First-principles data

Crystal  Symmetry  System  Functional  Remark  Workfunction [eV]  experiment
(001)-oriented Rh5Pt4 surface  I4/mmm, #139  t_film = 7.7 Å  DFT-PBEsol  -  5.5  -
TaRh  -  thin (001)-oriented layer, approximately 11 Å in thickness, {0001}-oriented in the parent hexagonal frame, cobalt in place of the outermost rhodium  DFT-PBEsol  -  4.4  -
(001)-oriented Sr2TcO4 surface  I4/mmm, #139  t_film = 6.4 Å  r2SCAN+rVV10  -  2.0  -
(11-20)-oriented SrPtAl2 surface  R-3m, #166  t_film = 4.3 Å  DFT-PBEsol  -  2.6  -
(0001)-oriented EuCd2Sb2 surface  P-3m1, #164  t_film = 14.9 Å  DFT-PBEsol  -  3.8  -
(100)-oriented Cs2Te3 surface  Immm, #71  t_film = 6.6 Å  LAK  -  3.8  -
(110)-oriented Ni3AuZn2 surface  P4/mmm, #123  t_film = 7.9 Å  AM05  -  4.4  -
(100)-oriented SrNi2Si surface  Pmmn, #59  t_film = 7.9 Å  DFT-r2SCAN  -  3.3  -
IrCo2Ni  P-6m2  (11-20) surface, 7.8 Å film  r2SCAN+rVV10  -  4.6  -
Ni2AuAgSn4  C2/m  (010) surface, 8.2 Å film  DFT-PBEsol  -  4.6  -
(110)-oriented IrCo4Al5 surface  P4/mmm, #123  t_film = 8.1 Å  DFT-HSE06  -  4.8  -
Sr2Ag  I4/mcm  (101) surface, 15.8 Å film  HSE12s  -  2.6  -
AlB2-type HfB2  P6/mmm  (10-11) surface, 19.2 Å film  optB88-vdW  -  4.7  HfB2 (P6/mmm): work function = 3.85 eV
(100)-oriented Pb4SnTe5 surface  I4/mmm, #139  t_film = 6.8 Å  DFT-HSE06  doubtful  4.2  -
Hf5MnSb2  I4/mcm  (101) surface, 4.9 Å film  DFT-PBEsol  -  4.1  -
(010)-oriented Pt5Pd4 surface  Immm, #71  t_film = 8.3 Å  DFT-PBEsol  -  5.3  -